* wurtzite AlN, Cd atom occupying an Al lattice site, charge +1, spin 1, about C1 symmetry, nucleus: Al with 4 N at 1.88 to 1.90 Å, 1.9 Å from the atom with the most spin, mean of 2 alike: PBEsol on HSE06 geometries quadrupole coupling eQVzz/h of ²⁷Al 3.86 MHz, net spin on the atom (in its Voronoi cell) 0.002 electrons